TiMoN [R3m]; PET-OMat-S (machine-learned potential) (remark: without LO-TO splitting); highest Γ-point phonon frequency: 563 cm^-1